BiNa₄Sb₃Se₈ [R3̄m]; TPSS (remark: doubtful: it includes the strain energy of another functional's geometry); mixing energy relative to NaBiSe₂ and NaSbSe₂ in the Fd3̄m structure: 0.836 meV atom⁻¹
BiNa₂SbSe₄ [Imma]; revPBE+D3(BJ) (remark: doubtful: it includes the strain energy of another functional's geometry); mixing energy relative to NaBiSe₂ and NaSbSe₂ in the Fd3̄m structure: 0.955 meV atom⁻¹